Calculated properties

ScAl in Pm-3m, bismuth diffusion via vacancies, Al-site substitutional–vacancy pair, vacancy also on the Al site by DFT-r2SCAN => QTAIM charge of Bi in the ground-state configuration -1.67 e, local magnetic moment on Bi in the most stable configuration 0 μ_B, defect-induced volume change upon relaxation, lowest-energy state 9.3 Å^3, closest Bi-Sc contact in the lowest-energy structure 2.93 Å, closest Bi-Al contact in the lowest-energy structure 3.46 Å
first transition state for cleavage of the Si–O bond in the SiO2 cluster model Si(OSiH3)F2-OSiH3 by HF2⁻ in aqueous solution, no further explicit waters, etchant at 1 mol/L, associative path; at this point: Si-F forms by ωB97M-V/SMD//B3LYP-D4 => bond order (Wiberg) of the Si–O linkage to the departing fragment 0.76, IAO charge on the central Si atom 2.04 e, net atomic charge of the leaving O from IAO population analysis -1.02 e, Wiberg bond order of the Si–F bond being formed 0.13
subsurface interstitial F under the Sc-terminated ScSi(010) surface, axes c < a < b, the most weakly bound atom of an adsorbed layer of 10.3 F atoms/nm² (6 per cell), with the others left on the surface, most stable site up to 2.15 Å deep by rev-vdW-DF2 (remark: this method missed its lab check on pure metals; metastable, as a structure with another adatom moved lies lower) => ΔE relative to on-surface F 1.20 eV
Co in P63/mmc, tensile loading in the [2-1-10] direction, uniaxial stress state by DFT-PBEsol (remark: not checked against measurements; the functionals may not fail in the same way) => engineering strain corresponding to the ideal tensile strength 8.1 %
amorphous In-Ga-Zn oxide (In:Ga:Zn = 1:4:1), O atom (bonded to 1 In and 2 Ga; 3.26 Å from the defect) at an O vacancy holding one H (charge -1; as H on metal; the missing O was bonded to 3 Ga; nearest metals Ga at 1.5 Å, Ga at 2.1 Å, Ga at 2.4 Å, Ga at 3.7 Å and Ga at 3.8 Å) by DFT-r2SCAN (remark: such values missed their lab check; a learned potential made the glass; metals trap two of the electrons, and in HSE06 such forms are almost never as stable as charge +1) => C_Q(¹⁷O) 4.04 MHz, electric field gradient asymmetry parameter 0.53
PtSSe (S-Pt-Se upward) on HfS2, AbC AcB stacked heterobilayer, site order bottom to top, uppercase = anion, coherently strained layers by optB86b-vdW (remark: not checked against measurements; sensitive to the choice of valence shells) => vertical separation between the closest atomic planes of neighboring layers 2.942 Å
otherwise bare InSb(110), reaction Cl* + H* → HCl(g) (recombinative desorption) at two top atoms that face each other across a trough (In-Cl and Sb-H), lateral cell area of 1.80 nm² by r2SCAN+rVV10 => R(Cl-H) in the transition-state geometry, new bond 1.63 Å, R(Sb-H) in the transition-state geometry, bond broken 1.97 Å, R(In-Cl) in the transition-state geometry, bond broken 2.69 Å, lower bound on the magnitude of the imaginary frequency at the transition state 442 cm⁻¹
OH- and H-passivated Si(100)-2×1 (one of each per dimer, OH lining one side of the row and H the other), O atom (in a molecule with no bond to the surface; bonded to H and O; accepting an H bond from O, donating an H bond to O; one of 2 alike) of intact adsorbed H2O2, 0.85 nm⁻² coverage by r2SCAN+rVV10 (remark: the surface is metastable, as it has a lower form; at best metastable, as a reacted form is lower) => r(O-H) 0.99 Å, length of the O–O bond 1.45 Å, H···A contact length of the accepted hydrogen bond (D = O) 1.77 Å, r(H···O) as hydrogen-bond donor 1.69 Å, height along the surface normal, measured from the adsorbate-free slab's topmost heavy atom 1.0 Å
reaction Rh(EtCp)(CO)2* + O* → Rh(CO)2* + cyclo[C(CH2CH3)(O)CHCHCHCH]* on Rh(111) precovered with 7.6 O per nm², lateral cell area: 1.57 nm² by harmonic transition-state theory on optB88-vdW//rev-vdW-DF2 (remark: the same calculation in rev-vdW-DF2 missed its lab check on clean surfaces' barriers; the layer rearranges into a higher form than its reference, and a lower one may exist; the layer has a lower arrangement that the search missed; the barrier may be too high, as the path starts above the reactants' lowest state; the search may have missed a lower arrangement of the layer; the path may rise further; the barrier may be too low, as DFT didn't follow the whole path; a lower path may have been missed; only an estimate, as no saddle converged; may be too fast, as any rise to the separated fragments isn't counted) => log10 of the forward rate constant in site⁻¹ s⁻¹ at 200 °C and unit coverages -18.7, log10 of the forward rate constant in site⁻¹ s⁻¹ at 300 °C and unit coverages -13.3, log10 of the forward rate constant in site⁻¹ s⁻¹ at 400 °C and unit coverages -9.5
zinc-blende ZnS in F-43m, zinc vacancy (V_Zn), spin magnetic moments of 0 and 1 μB in charge states 0 and -1, respectively by HISS (remark: one charge is never the lowest (negative U); one vibration describes it poorly; such values missed their lab check) => effective vibrational energy ħΩ of the charge 0 state along the 0/-1 configuration coordinate 49 meV, dimensionless Huang–Rhys coupling constant S for the defect relaxing in charge state -1 from its charge 0 geometry 87, effective vibrational energy ħΩ of the charge -1 state along the 0/-1 configuration coordinate 30 meV
C in Fd-3m, fluorine at an interstitial site (F_i), [defect] = 1×10²⁰ cm⁻³, q = -1, ignoring scattering from mobile carriers by PBEsol (partly with r2SCAN force constants) + T-matrix and Boltzmann transport (remark: the same calculation in r2SCAN missed its lab check on dopants that give free carriers; from a small supercell, whose images affect the defect strongly; rough, as an atom is too loosely held to be harmonic) => ⟨τ_ph-def⁻¹⟩ at 4 THz (IFC perturbation only) 0.38 ns⁻¹, ⟨τ_ph-def⁻¹⟩ at 6 THz (IFC perturbation only) 3.3 ns⁻¹, ⟨τ_ph-def⁻¹⟩ at 8 THz (IFC perturbation only) 46 ns⁻¹, ⟨τ_ph-def⁻¹⟩ at 12 THz (IFC perturbation only) 140 ns⁻¹, ⟨τ_ph-def⁻¹⟩ at 16 THz (IFC perturbation only) 110 ns⁻¹, ⟨τ_ph-def⁻¹⟩ at 24 THz (IFC perturbation only) 110 ns⁻¹
amorphous indium gallium zinc oxide with an atomic ratio of In:Ga:Zn = 5:1:6, In atom (with a share of the trapped electrons; neighbours O at 2.13, 2.27, 2.27, 2.28 and 2.37 Å; nearest metal Zn at 2.94 Å; 2.2 Å from the defect) at an O vacancy (charge 0; the missing O was bonded to 3 In; nearest metals In at 1.5 Å, In at 2.2 Å, In at 2.6 Å, In at 3.5 Å and Zn at 3.5 Å) by DFT-r2SCAN (remark: a learned potential made the glass; includes a lasting rearrangement of the glass) => Δn_s in the atomic sphere relative to the same atom without the defect 0.09
Si0.5Ge0.5(100)-(2×1), with one H on each dimer atom, etch step F2(g) → F (on a further Si) + F (on its neighbour Si), with the surface's Si-Si and Ge-Si parted (the first reaction of F2 near the Ge-Si back bond of (*Si)2(*SiH)GeH), near the site: one Si atom starts bonded to Si at 2.36, Si at 2.36, Si at 2.39, Ge at 2.41 Å, 1.22 nm² cell by HSE06-D3(BJ)//r2SCAN+rVV10 (remark: not checked against measurements; one random arrangement of the alloy) => energy of the product relative to the separated reactants -5.10 eV
bare (111)-oriented nickel surface, ordered monolayer of the thiol C11H24S (R-SH → RS* + ½ H2, R = undecyl), areal density 3.85 nm⁻², 1-molecule supercell by rev-vdW-DF2 (remark: not checked against measurements) => energy of reaction per attached molecule starting from the unfunctionalised substrate and the gas (negative if downhill) -2.51 eV, reaction energy per unit area relative to the uncoated surface and gas-phase molecules (negative = favorable) -9.7 eV/nm², surface work function prior to functionalisation 5.37 eV
hexagonal BN, nitrogen vacancy paired with a carbon-for-nitrogen substitution (V_N–C_N), at the measured lattice, charge +1, spin 1/2, about Cs symmetry, nucleus: B with 2 N at 1.43 to 1.44 Å and 1 C at 1.54 Å, 1.54 Å from the atom with the most spin by DD-PBE0 on HSE06 geometries => ¹¹B Fermi contact term A_iso -18.4 MHz, A_dip(¹¹B) (A∥ = A_iso + 2A_dip) -1.73 MHz, C_Q(¹¹B) 4.05 MHz, local spin population from Voronoi analysis 0.027 electrons
missing O atom with added F near the Al2O3-on-As-terminated-In0.5Ga0.5As(001) interface, 5.2 Å inside the amorphous Al2O3 layer from interface 1, the top As-terminated (001) In0.5Ga0.5As face by DFT-r2SCAN (remark: one site in one model; shallow levels aren't counted) => stable charge state q for E_F anywhere in the In0.5Ga0.5As band gap 1 e
clean NiAl(110) surface, ordered monolayer of the carboxylic acid C19H38O2 (R-COOH → RCOO* + ½ H2, R = octadecyl), areal density 3.46 nm⁻², 2-molecule supercell by optB88-vdW on rev-vdW-DF2 geometries (remark: not checked against measurements) => energy of reaction per attached molecule starting from the unfunctionalised substrate and the gas (negative if downhill) -3.69 eV
α-Al2O3, zirconium-for-aluminum substitution paired with an yttrium-for-aluminum substitution (Zr_Al–Y_Al), charge 0, spin 1/2, about C3 symmetry, nucleus: Zr with 6 O at 2.05 to 2.16 Å, part of the defect and with the most spin by DD-PBE0 on HSE06 geometries (remark: not checked against measurements) => C_Q(⁹¹Zr) -0.27 MHz
Cu in Fm-3m, cleavage along a (100) plane doped with S at Cu sites, 1 S per 4 primitive in-plane unit cells (planar density 3.92 × 10¹⁴ cm⁻²), electrically neutral cell, fracture plane between layers initially 1.79 Å apart by RPBE on rescaled r2SCAN geometries (remark: the same calculation in r2SCAN missed its lab check) => segregation energy per S atom from the bulk to the relaxed fracture surface (negative for an embrittler) -1.19 eV, relaxed (W_sep − W_sep,pure)/W_sep,pure -28.4 %
HfF4(100) carrying one additional HfF4 formula unit, ligand transfer F* + Hhfac → hfac* + HF, which hands hfac to the added Hf atom (originally bonded to 6 F), A = 1.52 nm² per surface cell by HSE06-D3(BJ)//r2SCAN+rVV10 (remark: not checked against measurements; the product has a lower form) => reaction energy from the most strongly bound state found to the separated products 1.11 eV
amorphous In-Zn oxide (In:Zn = 1:2), O atom (bonded to 4 Zn; 3.01 Å from the defect) at an O vacancy holding one H (charge -1; as H on metal; the missing O was bonded to 2 In and 2 Zn; nearest metals Zn at 1.9 Å, In at 1.9 Å, Zn at 2.4 Å, In at 2.6 Å and Zn at 3.0 Å) by DFT-r2SCAN (remark: not checked against measurements; a learned potential made the glass; it may ionize in a larger cell; metals trap two of the electrons, and in HSE06 such forms are almost never as stable as charge +1; without the cell's charged background, about 0.2 eV higher per unit of positive charge; with the core hole its sign may differ) => initial-state O 1s core-level shift (CLS) from the mean O binding energy in the defect-free film 0.22 eV, initial-state O 1s core-level shift (CLS) from the same atom's binding energy in the pristine structure -0.04 eV
cubic SrTiO3 (Pm-3m) with W on 6.25% of the Ti sites (1.0×10²¹ cm⁻³), periodic array of neutral dopants, at the undoped r2SCAN lattice, no spin-orbit coupling by LAK on r2SCAN geometries (remark: the same calculation in HSE06 missed its lab check) => E_F − E_VBM 2.829 eV, optical effective mass of the conduction electrons 0.801 m_0, bare plasma energy 1.90 eV
amorphous indium gallium zinc oxide with an atomic ratio of In:Ga:Zn = 1:2:1, O atom (neighbours Ga at 1.87 Å (which has 4 O), Zn at 2.08 Å (4 O), In at 2.18 Å (6 O), In at 2.40 Å (6 O); 2.6 Å from the defect) at an O vacancy (charge +2; the missing O was bonded to 1 In and 2 Ga; nearest metals In at 2.4 Å, Ga at 2.4 Å, Zn at 2.7 Å, Zn at 2.8 Å and Zn at 3.0 Å) by DFT-r2SCAN (remark: such values missed their lab check; a learned potential made the glass) => C_Q(¹⁷O) -3.26 MHz, electric field gradient asymmetry parameter 0.82
low-density a-InGaZnO4 model with ρ = 5.53 g·cm⁻³, O atom (bonded to 1 In, 1 Ga and 1 Zn; to 2 In and 1 Zn without the defect; 3.59 Å from the defect) at an O vacancy holding one H (charge -1; as H on metal; the missing O was bonded to 3 In and 1 Zn; nearest metals Zn at 2.1 Å, In at 2.3 Å, In at 2.5 Å, In at 2.5 Å and In at 2.8 Å) by HSE06 on r2SCAN geometries (remark: such values missed their lab check; a learned potential made the glass; it may ionize in a larger cell; metals trap two of the electrons, and in HSE06 such forms are almost never as stable as charge +1) => C_Q(¹⁷O) 3.69 MHz
amorphous indium gallium zinc oxide with an atomic ratio of In:Ga:Zn = 10:1:1, In atom (bonded to 5 O; 3.54 Å from the defect) at an O vacancy (charge +2; the missing O was bonded to 2 In and 1 Zn; nearest metals Zn at 1.9 Å, In at 2.2 Å, In at 2.3 Å, In at 3.2 Å and In at 3.5 Å) by DFT-r2SCAN (remark: such values missed their lab check, which had only other elements; a learned potential made the glass) => ¹¹⁵In C_Q -172 MHz, electric field gradient asymmetry parameter 0.26
bare (110)-oriented molybdenum surface, C atom (bonded to H, 2 C and Co, and to Mo of the surface; one of 2 alike) of intact adsorbed CoCp2, 0.89 nm⁻² coverage by r2SCAN on r2SCAN+rVV10 geometries (remark: partly dissociated, with a bond stretched by over 18%) => atoms-in-molecules (AIM) charge on C in the ground state -0.17 e, final-state partial charge on C from Bader analysis, including the charge of the core hole -1.18 e, number of electrons gained by the adsorbate on core-hole formation from Bader analysis, which overestimates the charge transfer 0.87, initial-state C 1s CLS range over like atoms (max − min) 0.13 eV
amorphous Al2O3 layer between (110)-oriented tungsten electrodes with an additional 6.2 oxygen atoms per square nanometre, Al atom (bonded to 5 O at 1.81 to 1.94 Å; 2.3 Å from the defect's centre; 3.4 Å into the amorphous Al2O3 from the electrode's outer plane) at an O vacancy (3.8 Å into the amorphous Al2O3 from the electrode's outer plane) in a stack by LAK ΔSCF on r2SCAN geometries (remark: atoms' shifts narrowly missed their lab check; one small model of the interface; the stack has a lower, rebuilt form; includes a wider rearrangement of the stack; a lower structure may be missing; a final state screened by an electron from the metal, up to 1 eV under the poorly screened one; the frozen core made Al's shifts 12% off in test molecules) => Al 2p core-level shift (CLS) referenced to the same atom in the defect-free cell 0.45 eV
ZrSiO4 in I41/amd, vacancy of O next to interstitial H, charge -2, spin 1/2, about C1 symmetry, nucleus: O with 1 Si at 1.62 Å and 2 Zr at 2.19 to 2.21 Å, 3.71 Å from the atom with the most spin by r2SCAN on HSE06 geometries => eQV_zz/h at the ¹⁷O nucleus -2.62 MHz, local spin population from Voronoi analysis 0.037 electrons
initially clean NiSi(010) (Pnma setting, b the shortest axis) after adsorption of 3.5 N/nm², A = 1.13 nm² per surface cell by r2SCAN+rVV10 (remark: a rebuilt layer, which a real surface needn't reach; the starting surface has a lower form) => initial-state mean Bader charge of the surface silicon atoms that go on to bond 2 added N 0.30 e, mean net atomic charge (Bader) after modification, surface Si with 2 added N neighbours 1.98 e, mean Si–Ni back-bond length before modification, for back bonds that stay intact, surface Si bonded to 2 of the added N 2.320 Å, mean d(Si–Ni) of intact back bonds, post-modification, surface Si with 2 added N 2.397 Å
Ru(0001) with no preadsorbed species, band of the rock of CH2 bonded to C and two Ru (mixed with the wag of CH2 bonded to C and two Ru; twist of CH2 bonded to C and two Ru; the highest in wavenumber of 3 such; one mode per cell) at the reacting site after the step Et* → CH2=CH2* + H* (earlier: Et is adsorbed alone), A_cell = 1.0 nm² by r2SCAN+rVV10 (remark: the product may have lower forms) => fraction of the band's vibrational character from the assigned motion 33 %
(Mg, Ti) co-doped layered hexagonal AlN with 8.33% Mg and 8.33% Ti on the cation sites, layers held flat, on a wurtzite-phase (0001) template at +3% epitaxial strain, single quasirandom Al40Mg4Ti4N48 supercell by HSE06 on r2SCAN+rVV10 geometries (remark: not checked against measurements) => ΔE relative to the wurtzite film 122.2 meV per formula unit
amorphous gallium-zinc oxide (1:5 Ga:Zn), Zn atom (bonded to 5 O at 1.98 to 2.31 Å), quenched structure 5, no defects by LAK on r2SCAN geometries (remark: such values missed their lab check; a learned potential made the glass) => electric quadrupole interaction constant C_Q(⁶⁷Zn) -12.9 MHz